First-principles data

formula; space group; system; method; remark; result
intermetallic YAuSn; P6_3mc; (10-10) surface, terminated by half a layer of Y, with AuSn beneath; r2SCAN meta-GGA; -; specific surface energy 1.36 J/m^2
dibarium trisilicate; P2_1/c; (102) surface, Ba-terminated, with O and O beneath, from the bulk band edges; r2SCAN meta-GGA; -; ionization energy 4.33 eV
BaCuTeF; P4/nmm; (100) surface, BaCuTeF-terminated, with BaCuTeF beneath, from the bulk band edges; r2SCAN meta-GGA; -; E_vac − E_CBM 2.11 eV
zincblende aluminum arsenide; -; K_i diffusion, +1 charge state; HSE06 hybrid DFT; -; migration barrier in all three dimensions 1.17 eV
2H-tantalum disulfide; -; dilute carbon at the sulfur position; r2SCAN+rVV10; -; "ΔH_sol at saturation 2.34 eV; relaxation volume ΔV_rel 1.3 Å³ per solute atom"
intermetallic Ca4MgAu; F-43m; (110) surface, Mg-terminated, with Ca6Mg2Au2 beneath; r2SCAN meta-GGA; -; electron work function 3.01 eV
Sr3(BO3)P; P6_3/mmc; boron vacancy, in the growth environment that most promotes this defect; r2SCAN with HSE06 band edges; further charges may be stable; "charge-state +1 formation energy (EF at the VB maximum) 7.94 eV; charge-state 0 formation energy (EF at the VB maximum) 8.23 eV; charge-state -1 formation energy (EF at the VB maximum) 8.42 eV; charge-state -2 formation energy (EF at the VB maximum) 9.55 eV; charge-state -3 formation energy (EF at the VB maximum) 11.16 eV"
Zr3Ru4In; R-3m; (0001) surface, ending in half a plane of In over Ru; r2SCAN meta-GGA; -; shift of the outer In atoms toward the vacuum, relative to the slab midplane -0.02 Å
Cu3V1.5As0.5O8; P-1; statistically disordered mixed crystal; r2SCAN meta-GGA; -; "⟨dNN(V–O)⟩ 1.72 Å; ⟨dNN(As–O)⟩ 1.70 Å"
intermetallic K2AgBi; Cmcm; (110) surface, K-terminated, with Bi beneath; r2SCAN+rVV10; -; specific surface energy 0.40 J/m^2
zirconium germanide Zr3Ge; P4_2/n; single titanium impurity atom; r2SCAN meta-GGA; it replaces Zr; "ΔH_sol at saturation 0.27 eV; relaxation volume ΔV_rel -4.6 Å³ per solute atom; solute magnetic moment 0.8 μB"
barium lanthanum bismuth oxide Ba2LaBiO6; C2/m; interstitial hydrogen atom, in the growth environment that most promotes this defect; r2SCAN with HSE06 band edges; further charges may be stable; energy of defect formation with the Fermi level at the gap centre 0.26 eV